Computed values

[PBEsol] magnesium aluminium oxide (space group R3m, rhombohedral): direction-averaged optical dielectric constant = 3.177, polarization-averaged long-wavelength refractive index = 1.782, birefringence (n_e − n_o) = -0.004; vs experiment: MgAl2O4 (Fd-3m): electronic permittivity 2.95 (square of refractive index, labelled sodium D line); MgAl2O4 (spinel, Fd-3m): refractive index 1.723 (at 589 nm, approximate value)
[r2SCAN+D3(BJ)] Cu3Al2InSe6 (space group C2, monoclinic) (remark: doubtful): direction-averaged optical dielectric constant = 6.774, polarization-averaged long-wavelength refractive index = 2.603
[SOGGA] Cd2SnBr6 (space group C2/m, monoclinic): direction-averaged optical dielectric constant = 4.400, polarization-averaged long-wavelength refractive index = 2.098
[PBEsol] Cs3Bi3S3TeSe2 (space group Cm, monoclinic) (remark: doubtful): direction-averaged optical dielectric constant = 9.070, polarization-averaged long-wavelength refractive index = 3.012
[LDA] RbMgAgTe2 (space group I-4m2, tetragonal) (remark: doubtful): direction-averaged optical dielectric constant = 6.360, polarization-averaged long-wavelength refractive index = 2.522
[EV93] CsLiCu2Br4 (space group I222): direction-averaged optical dielectric constant = 2.833, polarization-averaged long-wavelength refractive index = 1.683
[PBEsol] Sr2Ag4TeS3 (space group Amm2) (remark: doubtful: it relaxed to a cell whose proportions differ from the given one's by over 8%): direction-averaged optical dielectric constant = 9.857, polarization-averaged long-wavelength refractive index = 3.139
[PBEsol] CsUO3Cl (space group P21/m): direction-averaged optical dielectric constant = 3.659, polarization-averaged long-wavelength refractive index = 1.913
[SG4] Cs2MgFeH6 (space group P-3m1, trigonal): direction-averaged optical dielectric constant = 3.862, polarization-averaged long-wavelength refractive index = 1.965
[PBEsol] MgZnAl4O8 (space group Amm2, orthorhombic): direction-averaged optical dielectric constant = 3.539, polarization-averaged long-wavelength refractive index = 1.881
[EV93] K2LaO6I (space group Fm-3m): direction-averaged optical dielectric constant = 3.535, polarization-averaged long-wavelength refractive index = 1.880, birefringence (n_e − n_o) = 0.000
[PBEsol] Na2TeF6 (space group P312): direction-averaged optical dielectric constant = 2.277, polarization-averaged long-wavelength refractive index = 1.509, birefringence (n_e − n_o) = -0.037